Computed values

Within MACE-MPA-0 (machine-learned potential), LaGaO3 [I4/mcm] is found to have a ΔE (vs. R-3c phase) of 9.49 meV per atom. rhombohedral sodium bismuthate(V) [No. 161] (started as Cc) was studied in r²SCAN, where its ΔE (vs. R-3c phase) equals -6.98 meV per atom. Within PBE+D3, beta-gallia (remark: doubtful: it includes the strain energy of another functional's geometry) is found to have a ΔE (vs. R-3c phase) of 31.62 meV per atom. CuNbO3 [R-3] was studied in PBEsol, where its ΔE (vs. R-3c phase) equals 24.34 meV per atom. Within PBEsol, ferroelectric LN (started as R3c) (remark: doubtful: it includes the strain energy of another functional's geometry) is found to have a ΔE (vs. R-3c phase) of -25.38 meV per atom. Within RPBE, hexagonal yttrium monoaluminate (remark: doubtful: it includes the strain energy of another functional's geometry) is found to have a ΔE (vs. R-3c phase) of 34.05 meV per atom. tetragonal yttrium orthoscandate [No. 140] was studied in r²SCAN, where its ΔE (vs. R-3c phase) equals 109.0 meV per atom. Within PET-MAD-S 1.6 (machine-learned potential), tetragonal lanthanum aluminum oxide [No. 140] is found to have a ΔE (vs. R-3c phase) of 0.65 meV per atom.